Computed values

r²SCAN+U gives tetragonal FeAl2O4 (I41/amd) a basal-plane hole effective mass of 5.8 m₀ and an effective mass of holes in the c direction of 3.9 m₀. r²SCAN+rVV10 gives triclinic C12H21CuN2Si (P-1) a hole band mass in a direction inclined at 20° to [100] of 18 m₀ and a hole effective mass at 12° from [101] of 34 m₀. r²SCAN+U predicts that triclinic MgVP2O7 (P-1) has a hole effective mass at 22° from [11−1] of 21 m₀ and a hole effective mass at 23° from [1−1−1] of 27 m₀. r²SCAN+U gives trigonal AgMnScCl6 (P-31c) a basal-plane hole effective mass of 2.7 m₀ and an effective mass of holes in the c direction of 2.8 m₀. DFT-r2SCAN predicts that tetragonal KSrNpO4 (I4mm) has a basal-plane hole effective mass of 1.8 m₀. r²SCAN+U predicts that TlNiPdF5 (Imma) has a hole eff. mass (a direction) of 0.41 m₀, an effective mass of holes in the c direction of 10 m₀ and a hole eff. mass (b direction) of 23 m₀. r²SCAN+rVV10 predicts that triclinic C13H12N2O (P-1) has a hole band mass in a direction inclined at 7° to [100] of 12 m₀, an effective mass of holes at 3° to the c-axis of 28 m₀ and a m_h* (4° from b*) of 37 m₀. r²SCAN+rVV10 predicts that monoclinic Lu(OH)2Br (P21/m) has a hole eff. mass (a direction) of 1.3 m₀, a hole eff. mass (b direction) of 2.0 m₀ and a m_h* (⊥ ab plane) of 7.4 m₀. r²SCAN+rVV10 gives monoclinic C8H7N3 (P21/c) a hole band mass in a direction inclined at 2° to [100] of 3.4 m₀ and a m* of holes at 2° from the normal to (001) of 14 m₀. r²SCAN+rVV10 predicts that monoclinic C10H10Br4 (P21/c) has a hole eff. mass (b direction) of 0.97 m₀ and a hole eff. mass (a direction) of 4.5 m₀. r²SCAN+rVV10 predicts that K3Sc3PaS8 (R-3m) has a basal-plane hole effective mass of 14 m₀. DFT-r2SCAN predicts that monoclinic MnGeOTe (P21/m) has a hole eff. mass (b direction) of 0.17 m₀, a hole eff. mass (a direction) of 0.49 m₀ and an effective mass of holes in the c direction of 9.1 m₀.